Calculated properties

| Compound | Space group | Case | Method | Remark | Result |
|---|---|---|---|---|---|
| t-ZrO2 (101) slab in vacuum (P42/nmc, 6 cation layers) | - | indexed on a 3.6 × 3.6 × 5.2 Å cell, with 2 H2O taken up on each face, doped with 1 La for Zr and 1 interstitial H per 45 Å² cell, dopants in the second cation layer | r2SCAN on r2SCAN+rVV10 geometries | not checked against measurements; sensitive to the arrangement of H | ΔE_vac(doped) − ΔE_vac(undoped) with ΔE_vac taken as dopant-side face minus far face 0.04 eV |
| otherwise hydrogen-covered silicon (110) face | - | band of the twist of GeH2 bonded to Ge and Si (one mode per cell) at the reacting site after the step Ge2H6(g) → Ge2H5* + H* (at two bonded surface atoms (bare Si and bare Si)), lateral cell size 1.3 nm² | r2SCAN+rVV10 | the product may have lower forms | contrib. of named motion to band 62 % |
| reaction HI* → H* + I* on Mo(110) precovered with 1.1 PhMe per nm² | - | simulation cell of 1.75 nm² in the surface plane | harmonic transition-state theory on optB88-vdW//rev-vdW-DF2 | the same calculation in rev-vdW-DF2 missed its lab check on clean surfaces' barriers; any barrier to entering the layer is left out | log₁₀ of the reaction probability per gas-surface collision at 300 °C, without blocking by the layer 0.0 |
| otherwise adsorbate-free AlAs(110) surface | - | reaction AsH2* → AsH* + H* (decomposition of an adsorbed fragment; the group's H moves to a surface As atom that is three or more bonds from its site) at two bonded surface atoms (Al-AsH2 and As-H), 1.36 nm² slab cell | HSE06-D3(BJ)//r2SCAN+rVV10 | r2SCAN+rVV10 missed its lab check on barriers; a lower path may exist | activation energy barrier (E_a) 1.42 eV; barrier for the reverse reaction 0.49 eV |
| GaN (gallium(III) nitride) | - | Li–S complex (Li_Ga–S_N), charge +1, spin 1, about Cs symmetry, nucleus: S with 3 Ga at 2.26 to 2.29 Å and 1 Li at 2.29 Å, part of the defect, 3.13 Å from the atom with the most spin | r2SCAN on HSE06 geometries | - | ³³S nuclear quadrupole coupling constant 4.99 MHz; net spin within the atom's Voronoi cell 0.085 electrons |
| near-interfacial Al_Si defect with H incorporated in SiO2-on-Si(001) | - | located in Si, interface 1 at a distance of 3.6 Å | r2SCAN | one site in one model; not checked against measurements | energy change on passivation, with atoms exchanged with H2 molecules and the Fermi level at the centre of the silicon band gap (negative if energy is released) 0.25 eV |
| the reaction SiO* → O* + Si* on Si-terminated Mo3Si(110) precovered with 17.7 Si per nm² | - | 1.35 nm² cell | RPBE//rev-vdW-DF2 | the surface itself rearranges; the barrier may be too high, as the path starts above the reactants' lowest state; the search may have missed a lower arrangement of the layer | transition-state energy relative to the adsorbed reactant 1.06 eV; E_a,rev (from separately adsorbed products) 1.29 eV |
| hydroxylated monoclinic HfO2(001) (bridging OH density 7.6 nm⁻²) | - | band of the bend of OH bonded to two Hf (the 2nd highest in wavenumber of 4 such; 2 modes per cell) at the reacting site before the step O-H* + (O)2HfCl2* → (O)3HfCl* + HCl (earlier: HfCl4 binds at O-H and loses Cl as HCl, then the grafted group loses Cl as HCl to another O-H; one surface proton had also moved), lateral cell size 1.1 nm² | r2SCAN+rVV10 | not checked against measurements | absolute IR intensity A per cell (E-field perpendicular to the surface) 52 km/mol |
| amorphous gallium-zinc oxide (1:1 Ga:Zn) | - | O atom (bonded to 2 Ga and 1 Zn; 2.90 Å from the defect) at interstitial H (charge -1; as a hydroxyl; nearest metals Ga at 2.5 Å, Ga at 2.6 Å, Zn at 2.6 Å, Zn at 2.9 Å and Zn at 3.4 Å) | r2SCAN | not checked against measurements; a learned potential made the glass; metals trap two of the electrons; includes a lasting rearrangement of the glass; without the cell's charged background, about 0.2 eV higher per unit of positive charge; with the core hole its sign may differ | ΔE_B(O 1s, initial state) with respect to the pristine-film O average -0.13 eV; initial-state ΔBE(O 1s) vs. the same atom without the defect -0.24 eV |
| monoclinic gallia | - | Pb substituting for Ga (Pb_Ga), charge 0, spin 1/2, on the Ga site with 6 O at a mean 2.00 Å, about Cs symmetry, nucleus: O with 2 Ga at 1.81 Å and 1 Pb at 2.19 Å, 2.19 Å from the atom with the most spin | HSE06 | this charge is never the stable one | ¹⁷O HFC principal value A_ii (lowest in magnitude) -103 MHz; ¹⁷O principal hyperfine coupling constant (middle by magnitude) -103 MHz; largest-magnitude principal value of the ¹⁷O hyperfine tensor -151 MHz; core-polarisation term of the isotropic ¹⁷O HFCC 11.6 MHz |
| HfZrO4 | Pc | Sc on Hf's site next to Y on Hf's site, an ordered alloy, in its lowest form at each charge | r2SCAN | not checked against measurements | relaxation volume in charge state 0 12.5 Å^3; slope of the defect formation energy versus biaxial strain in the (001) plane (tensile positive) for charge state 0 -166 meV/%; ∂E_form/∂ε for [100] uniaxial loading with free lateral relaxation, tensile strain positive, charge 0 -4 meV/% |
| amorphous indium-zinc oxide (2:1 In:Zn) | - | O atom (bonded to 2 In and 1 Zn; 3.30 Å from the defect) at an O vacancy (charge 0; the missing O was bonded to 3 In and 1 Zn; nearest metals In at 1.6 Å, In at 2.1 Å, In at 2.4 Å, Zn at 2.7 Å and In at 3.7 Å) | r2SCAN | such values missed their lab check; a learned potential made the glass; it may ionize in a larger cell | C_Q(¹⁷O) 5.11 MHz; asymmetry parameter of the nuclear quadrupole interaction 0.47 |
| amorphous indium-zinc oxide (1:2 In:Zn) | - | O atom (bonded to 1 In and 3 Zn; 3.85 Å from the defect) at interstitial H (charge +1; as a hydroxyl; nearest metals Zn at 2.4 Å, Zn at 2.5 Å, In at 2.7 Å, In at 2.7 Å and Zn at 3.0 Å) | HSE06 on r2SCAN geometries | such values missed their lab check; a learned potential made the glass | C_Q(¹⁷O) 2.82 MHz |
| amorphous gallium-zinc oxide (5:1 Ga:Zn) | - | O atom (bonded to 3 Ga; 2.97 Å from the defect) at an O vacancy (charge 0; the missing O was bonded to 2 Ga and 1 Zn; nearest metals Ga at 1.4 Å, Ga at 1.6 Å, Zn at 2.3 Å, Ga at 2.8 Å and Ga at 3.2 Å) | LAK on r2SCAN geometries | such values missed their lab check; a learned potential made the glass | C_Q(¹⁷O) 4.58 MHz |
| theta-aluminium oxide | C2/m | F–Hf complex (F_O–Hf_Al), charge -1, spin 1/2, on the O site with 3 Al at a mean 1.83 Å and the Al site with 6 O at a mean 1.93 Å, about C1 symmetry, nucleus: Al with 3 O at 1.80 to 1.89 Å, 2.8 Å from the atom with the most spin | PBEsol on HSE06 geometries | - | aluminum-27 nuclear quadrupole coupling eQV_zz/h -10.7 MHz; net spin within the atom's Voronoi cell 0.102 electrons |
| reaction Ni(EtCp)* + H* → Ni* + EtCpH* on Al-terminated NiAl(100) | - | EtCpH: 1-ethylcyclopentadiene | harmonic transition-state theory on r2SCAN+rVV10//rev-vdW-DF2 | the same calculation in rev-vdW-DF2 missed its lab check on barriers; the saddle is only one stage's, and another may be higher; DFT didn't follow the whole path; the saddle is mainly another motion than the bond's breaking | log10 of the forward rate constant in site⁻¹ s⁻¹ at 200 °C and unit coverages -12.1; log10 of the forward rate constant in site⁻¹ s⁻¹ at 300 °C and unit coverages -8.1; log10 of the forward rate constant in site⁻¹ s⁻¹ at 400 °C and unit coverages -5.2; log10(k_rev/s⁻¹) at 300 °C, per site at unit coverages -0.8 |
| adsorbed Ag monomer at a type-B step (triangular microfacet) on Os(0001) | - | - | PBEsol | the same calculation in r2SCAN+rVV10 missed its lab check on metal adatoms | E_ads at the step foot (vs. free atom, negative = bound) -3.420 eV |
| initially clean, unterminated 4H-SiC(11-20) after adsorbing 1.9 nm⁻² of I | - | lateral cell area of 1.07 nm² | HSE06//r2SCAN+rVV10 | r2SCAN+rVV10 missed its lab check on level shifts | modification-induced vacuum level shift, measured against the potential deep inside the slab -0.12 eV |
| a shorted capacitor of polar (Pca21) ZrO2 (001) between Mo(110) electrodes | - | 8 cation planes thick, bcc Mo strained to fit the film, abrupt single-domain model, polarization counted from cubic fluorite, with 1/2 O removed and 1/2 F added for each outermost cation at its top interface, polarized toward the top interface, at the interface that the polarization points away from | r2SCAN+rVV10 | not checked against measurements | areal density of contacts between oxygen in the film and molybdenum in the electrode 18.8 per nm²; minimum O(film)–Mo(electrode) interatomic distance d_min 2.06 Å; mean contact distance between the film's oxygen and the electrode's molybdenum atoms 2.18 Å; areal density of contacts between zirconium in the film and molybdenum in the electrode 26.3 per nm²; minimum Zr(film)–Mo(electrode) interatomic distance d_min 2.94 Å; mean contact distance between the film's zirconium and the electrode's molybdenum atoms 3.42 Å |
| (101) surface of α-cristobalite SiO2 with 4.9 Q³ silanols/nm² | - | band of the antisymmetric Si-O stretch of O bonded to two Si (one mode per cell) at the reacting site before the step O-SiMe3* + AlMe3 → O-AlMe2* + SiMe4 (earlier: SiMe3(NMe2) binds at O-H and loses NMe2 as HNMe2), lateral cell size 1.6 nm² | rev-vdW-DF2 | such values missed their lab check in r2SCAN+rVV10 | harmonic frequency 1042 1/cm |
| unmodified titanium (0001) | - | ordered monolayer of the phosphonic acid C18H39O3P (R-PO(OH)2 → RPO3H* + ½ H2, R = octadecyl) | BEEF-vdW on rev-vdW-DF2 geometries | not checked against measurements; r2SCAN+rVV10's magnetism here may be an artefact; a small difference, which magnifies errors; at one density or more, a packing that reacted further is lower, so the layer may not last; at one density or more, without spin, though the layer may be magnetic; at one density or more, a packing with broken molecules is lower, so the layer may not last | energy change per molecule added on taking the packing density from 3.37 to 3.85 per nm² (negative if energy is released) -1.6 eV |
| amorphous In-Ga-Zn-O (In:Ga:Zn = 2:3:1) | - | O atom (bonded to 2 In and 1 Ga at 1.86 to 2.16 Å), no defects, quench #6 | HSE06 on r2SCAN geometries | such values missed their lab check; a learned potential made the glass | C_Q(¹⁷O) 3.42 MHz |
| acid-hydrolysis transition state for the Mo-O bond of MoO2(OH)-OMoO2OH (MoO3 cluster) with H3O⁺ in water | - | no further explicit waters, etchant at 1 mol/L, hydrolysis; at this point: Mo-O breaks | ωB97M-V/SMD//B3LYP-D4 | - | WBI(Mo–O_leaving) 0.05; charge of the central Mo in Knizia's intrinsic atomic orbital scheme 1.97 e; net atomic charge of the leaving O from IAO population analysis -0.61 e |
| (0001)-oriented β-Si3N4 with surface concentrations of 6.0 × 10¹⁴ NH2/cm² and 6.0 × 10¹⁴ NH/cm² | - | Cl atom (in Cl2H3N2Si; bonded to Si; one of 2 alike) of the adsorbed product of the step N-SiCl3* + N2H4 → N-SiCl2(NHNH2)* + HCl (earlier: SiCl4 binds at N-H and loses Cl as HCl), surface coverage 0.67 nm⁻² | HSE06 ΔSCF on r2SCAN+rVV10 geometries | not checked against measurements; the product may have lower forms | Cl 2p3/2 XPS chemical shift referenced to the Cl atom bonded to Si in the free SiCl4 molecule -2.51 eV |
| rutile (titania) | - | Tc substituting for Ti (Tc_Ti), charge -1, spin 1, about D2h symmetry, nucleus: O with 3 Ti at 1.93 to 1.99 Å, 5.39 Å from the atom with the most spin, mean of 4 alike | HSE06 | - | ¹⁷O HFC principal value A_ii (lowest in magnitude) -0.06 MHz; ¹⁷O principal hyperfine coupling constant (middle by magnitude) -0.11 MHz; largest-magnitude principal value of the ¹⁷O hyperfine tensor -0.59 MHz; core-polarisation term of the isotropic ¹⁷O HFCC 0.10 MHz |
| monoclinic Hf0.5Zr0.5O2, space group P21/c, doped with terbium (18.8% of cation sites) and containing 4.69% compensating oxygen vacancies | - | no applied stress, one SQS realization with cell contents Hf13Zr13Tb6O61 | r2SCAN | not checked against measurements | tr(ε_∞)/3 4.51 |
| ZnO (zinc(II) oxide) | - | N–Li complex (N_O–Li_i), charge +1, spin 1/2, about Cs symmetry, nucleus: N with 4 Zn at 1.96 to 2.18 Å, part of the defect and with the most spin | HSE06 | - | l = 1 component of the spin population in the atom's PAW sphere 0.480 electrons |
| gas-phase reaction HfCl4 + B(OH)(OSiH3)2 → Hf(OB(OSiH3)2)Cl3 + HCl | - | second reactant: a molecular model of boron's hydroxyl; surface modeled: silica | ωB97X-D3(BJ) | the new group bends back onto the metal, which a surface may not allow | new Hf–O bond length in the first product 2.00 Å; Hf–O Mayer bond order in the first product (new bond) 0.94; first product's Hirshfeld charge on hafnium 0.70 e |
| c-indium sesquioxide | - | N substituting for O (N_O), total magnetic moment 0 μB for q = +5 and 1 μB for q = +4 | r2SCAN | it has rearranged away from the named sites; an unsure charge correction; one charge would lose its carrier to a band; the same atoms are lower as another defect; such values missed their lab check | ħΩ (charge +5, +5/+4 configuration coordinate) 23 meV; lattice relaxation energy in charge state +4, starting from the relaxed structure of charge state +5 1.23 eV; mean number of phonons emitted (Huang–Rhys factor) on relaxing in charge state +4 from the charge +5 geometry 41; ħΩ (charge +4, +5/+4 configuration coordinate) 27 meV; spectral width of the emission at T = 0 K (e⁻ capture, initial q = +5) 0.42 eV |
| Rh2Si | Pnma | N at an interstitial site (N_i) | r2SCAN | not checked against measurements | defect formation energy relative to the lowest-energy N site at the Si-rich limit where a native defect becomes spontaneous 0.75 eV; defect formation energy relative to the lowest-energy N site, with chemical potentials halfway between their extremes 0.05 eV |
| breaking of the Ti-O bond in a cluster model of TiO2, Ti(OH)F2-OTi(OH)3, on reaction with OH⁻ in the aqueous phase | - | with 3 extra water molecules treated explicitly, 1 mol L⁻¹ etchant, via hydrolysis | ωB97M-V/SMD//B3LYP-D4 | this method missed its lab check; the metal has fewer neighbors than in many solids, so may react far more easily than its film; the metal may hold too few waters; ωB97M-V's barriers on metals are below measured ones; forms with a further bridge, which can be much lower, were left out | gas-phase electronic contribution to the activation free energy at 25 °C 87.9 kJ mol⁻¹; contribution of implicit solvation to the free energy of activation at 25 °C -54.4 kJ mol⁻¹; ZPE correction to the activation free energy at 25 °C 0.1 kJ mol⁻¹; ΔH_therm contribution to ΔG‡(25 °C) -2.6 kJ mol⁻¹; ΔG‡ − ΔH‡ at 25 °C (entropic term, −TΔS‡) 6.3 kJ mol⁻¹ |
| GaAs (gallium(III) arsenide) | - | Hf substituting for Ga (Hf_Ga), charge 0, spin 1/2, about D2 symmetry, nucleus: Ga with 4 As at 2.44 to 2.45 Å, 8.04 Å from the atom with the most spin, mean of 4 alike | HSE06 | the isotropic part lacks core polarization | ⁶⁹Ga A-tensor eigenvalue of least magnitude 9.53 MHz; ⁶⁹Ga A-tensor eigenvalue of intermediate magnitude 9.64 MHz; principal value of A(⁶⁹Ga) with the greatest magnitude 10.7 MHz |